First-principles data

MACE-MPA-0 (machine-learned potential) predicts that a neutral V(As) center (next to 1 B) in Al₂BAs₃ (Imm2, #44) (30-atom cell, from the pure elements) has a defect formation enthalpy ΔH_f of 2.33 eV.
HSE06 predicts that a neutral S(In) center (next to 1 Ga and 3 Se) in a sheet of In₃GaSe₃S (32-atom cell, from the pure elements) has a defect formation enthalpy ΔH_f of 2.65 eV.